Computed values

According to r²SCAN, monoclinic Sc2Cu2Zn3 (space group C2/m, monoclinic) has a magnitude of the Cu quadrupole coupling constant of 18.8 MHz and a highest Cu NQR frequency of 10.0 MHz.
At the r²SCAN level, Sr2Cu6Ge2P3 (space group I4/mmm) shows a magnitude of the Ge quadrupole coupling constant of 52.7 MHz and a highest Ge NQR frequency of 8.78 MHz.
At the r²SCAN level, MgInSn4 (space group P21/c) shows a magnitude of the In quadrupole coupling constant of 122 MHz and a highest In NQR frequency of 20.2 MHz.
According to r²SCAN, tetragonal La3MgCu2 (space group P4/mmm, tetragonal) has a magnitude of the Cu quadrupole coupling constant of 1.37 MHz and a highest Cu NQR frequency of 0.687 MHz.
At the r²SCAN+U level, orthorhombic LiBaMnO3 (space group Cmcm, orthorhombic) shows a magnitude of the Ba quadrupole coupling constant of 110 MHz, a highest Ba NQR frequency of 55.1 MHz, a V_zz(Mn) of -3.97 ×10²¹ V/m², an asymmetry parameter of the electric field gradient at Mn of 0.34, a magnitude of the Mn quadrupole coupling constant of 31.7 MHz and a highest Mn NQR frequency of 9.30 MHz.
According to r²SCAN+U, monoclinic Ac2CoScO6 (space group C2/m, monoclinic) has a magnitude of the Sc quadrupole coupling constant of 1.43 MHz, a highest Sc NQR frequency of 0.298 MHz, a V_zz(Ac) of -6.45 ×10²¹ V/m² and an asymmetry parameter of the electric field gradient at Ac of 0.89.
At the r²SCAN level, Cs2RbRuF6 (space group Fm-3m) shows a magnitude of the Rb quadrupole coupling constant of 2.90 MHz, a highest Rb NQR frequency of 1.45 MHz, a V_zz(Ru) of -24.1 ×10²¹ V/m², an asymmetry parameter of the electric field gradient at Ru of 0.00, a magnitude of the Ru quadrupole coupling constant of 268 MHz and a highest Ru NQR frequency of 80.4 MHz.
At the r²SCAN+U level, CaMgNp2O8 (space group Cmmm) shows a magnitude of the Mg quadrupole coupling constant of 1.29 MHz and a highest Mg NQR frequency of 0.350 MHz.
According to r²SCAN, orthorhombic ZnMnCrS4 (space group Imma, orthorhombic) has a magnitude of the Mn quadrupole coupling constant of 4.27 MHz, a highest Mn NQR frequency of 1.22 MHz, a V_zz(Cr) of -0.61 ×10²¹ V/m², an asymmetry parameter of the electric field gradient at Cr of 0.38, a magnitude of the Cr quadrupole coupling constant of 2.23 MHz and a highest Cr NQR frequency of 1.14 MHz.
According to r²SCAN+rVV10, orthorhombic CuInZrTe3 (space group Pnma, orthorhombic) has a magnitude of the In quadrupole coupling constant of 75.2 MHz, a highest In NQR frequency of 12.4 MHz, a V_zz(Zr) of -3.58 ×10²¹ V/m², an asymmetry parameter of the electric field gradient at Zr of 0.16, a magnitude of the Zr quadrupole coupling constant of 15.2 MHz and a highest Zr NQR frequency of 4.54 MHz.
According to r²SCAN, rhombohedral SrPd2CuGa4 (space group R-3m, rhombohedral) has a magnitude of the Pd quadrupole coupling constant of 25.6 MHz, a highest Pd NQR frequency of 7.69 MHz, a V_zz(Cu) of -0.96 ×10²¹ V/m², an asymmetry parameter of the electric field gradient at Cu of 0.00, a magnitude of the Cu quadrupole coupling constant of 5.13 MHz and a highest Cu NQR frequency of 2.57 MHz.
According to r²SCAN, tetragonal BaNiRhSn2 (space group I-4m2, tetragonal) has a magnitude of the Ni quadrupole coupling constant of 0.420 MHz, a highest Ni NQR frequency of 0.210 MHz, a V_zz(Rh) of 0.41 ×10²¹ V/m², an asymmetry parameter of the electric field gradient at Rh of 0.00, a V_zz(Sn) of 12.8 ×10²¹ V/m² and an asymmetry parameter of the electric field gradient at Sn of 0.45.
At the r²SCAN+rVV10 level, monoclinic Ba2Sr3LaTe6 (space group C2/m, monoclinic) shows a magnitude of the La quadrupole coupling constant of 4.28 MHz and a highest La NQR frequency of 0.908 MHz.
At the r²SCAN level, monoclinic Sc3TaNb2C6 (space group C2/m, monoclinic) shows a magnitude of the Nb quadrupole coupling constant of 25.2 MHz and a highest Nb NQR frequency of 4.19 MHz.
According to r²SCAN, tetragonal Ti2Ni2Ir2GaAl (space group P-4m2, tetragonal) has a magnitude of the Ga quadrupole coupling constant of 10.2 MHz, a highest Ga NQR frequency of 5.08 MHz, a V_zz(Al) of 0.57 ×10²¹ V/m², an asymmetry parameter of the electric field gradient at Al of 0.00, a magnitude of the Al quadrupole coupling constant of 2.01 MHz and a highest Al NQR frequency of 0.604 MHz.
At the r²SCAN+rVV10 level, C16H8F4I2N2O2 (space group P-1) shows a magnitude of the N quadrupole coupling constant of 1.81 MHz, a highest N NQR frequency of 1.39 MHz, a V_zz(I) of 131 ×10²¹ V/m², an asymmetry parameter of the electric field gradient at I of 0.08, a magnitude of the I quadrupole coupling constant of 2177 MHz and a highest I NQR frequency of 652 MHz.
At the r²SCAN+rVV10 level, Cs2Th2SnTe6 (space group C2/m) shows a magnitude of the Th quadrupole coupling constant of 365 MHz, a highest Th NQR frequency of 109 MHz, a V_zz(Sn) of -2.80 ×10²¹ V/m² and an asymmetry parameter of the electric field gradient at Sn of 0.24.
According to r²SCAN, KIF6 (space group R-3) has a magnitude of the I quadrupole coupling constant of 0.333 MHz, a highest I NQR frequency of 0.100 MHz, a V_zz(F) of 13.2 ×10²¹ V/m² and an asymmetry parameter of the electric field gradient at F of 0.10.
According to r²SCAN, cubic Gd3GaO (space group Pm-3m, cubic) has a magnitude of the Ga quadrupole coupling constant of 3.01 MHz, a highest Ga NQR frequency of 1.50 MHz, a V_zz(O) of -0.17 ×10²¹ V/m², an asymmetry parameter of the electric field gradient at O of 0.00, a magnitude of the O quadrupole coupling constant of 0.102 MHz and a highest O NQR frequency of 0.031 MHz.
At the r²SCAN level, tetragonal Ti2MnFePt2Ga2 (space group P-4m2, tetragonal) shows a magnitude of the Mn quadrupole coupling constant of 1.66 MHz, a highest Mn NQR frequency of 0.499 MHz, a V_zz(Fe) of -0.06 ×10²¹ V/m², an asymmetry parameter of the electric field gradient at Fe of 0.00, a V_zz(Ga) of 1.23 ×10²¹ V/m² and an asymmetry parameter of the electric field gradient at Ga of 0.20.
According to r²SCAN, monoclinic GaZrF5 (space group C2/c, monoclinic) has a magnitude of the Zr quadrupole coupling constant of 59.2 MHz and a highest Zr NQR frequency of 16.8 MHz.
At the r²SCAN level, tetragonal La2InGe2 (space group P4/mbm, tetragonal) shows a magnitude of the In quadrupole coupling constant of 178 MHz, a highest In NQR frequency of 29.7 MHz, a V_zz(Ge) of -11.5 ×10²¹ V/m², an asymmetry parameter of the electric field gradient at Ge of 0.10, a magnitude of the Ge quadrupole coupling constant of 54.5 MHz and a highest Ge NQR frequency of 9.08 MHz.
At the r²SCAN level, tetragonal V2MoRh (space group P4/mmm, tetragonal) shows a magnitude of the Mo quadrupole coupling constant of 4.22 MHz, a highest Mo NQR frequency of 1.27 MHz, a V_zz(Rh) of 8.30 ×10²¹ V/m² and an asymmetry parameter of the electric field gradient at Rh of 0.00.
According to r²SCAN, tetragonal LaPtCuGa2 (space group P4/nmm, tetragonal) has a magnitude of the Cu quadrupole coupling constant of 10.9 MHz and a highest Cu NQR frequency of 5.46 MHz.